Formula; Symmetry; Functional; Remark; Ratio of bulk to shear moduli (K/G); Compressional wave velocity [km s⁻¹]; vt [km s⁻¹]; Average sound velocity [km s⁻¹]; ΘD [K]; Minimal lattice thermal conductivity (k_min) [W m-1 K-1]
monoclinic LaSnF7; P2_1; r2SCAN; -; 1.48; 3.92; 2.34; 2.59; 301; 0.73
tetragonal CoIr2Al3; P4/mmm; r2SCAN; metallic, and in good metals electrons carry most of the heat; 1.66; 6.02; 3.48; 3.86; 492; 1.3
rhombohedral Mg4Au3As; R-3m; r2SCAN; metallic, and in good metals electrons carry most of the heat; 3.20; 3.30; 1.55; 1.74; 198; 0.52
Ca2RhIn8; P4/mmm; r2SCAN; metallic, and in good metals electrons carry most of the heat; 1.70; 3.76; 2.16; 2.40; 247; 0.54